NiSi, film, in (001) orientation,, ~9 Å thick, outermost Ni replaced by Fe by DFT (LDA) -> density of states within about 0.2 eV of the Fermi energy 0.545 states/eV per atom, spin polarisation in the vicinity of the Fermi level 3.99 %, maximum local spin moment 0.382 Bohr magnetons
MoSTe in P3m1, two-dimensional (2D) nanosheet, 3-layer by r2SCAN+rVV10 (remark: doubtful) -> density of states within about 0.2 eV of the Fermi energy 0.104 states/eV per atom
(311)-oriented alpha-W surface, film thickness 4.8 Å by DFT (PBE) -> density of states within about 0.2 eV of the Fermi energy 0.947 states/eV per atom
tetrataenite (FeNi), (110)-oriented surface, film thickness 7.0 Å by DFT (PBEsol) -> density of states within about 0.2 eV of the Fermi energy 1.056 states/eV per atom, spin polarisation in the vicinity of the Fermi level -64.73 %, maximum local spin moment 2.884 Bohr magnetons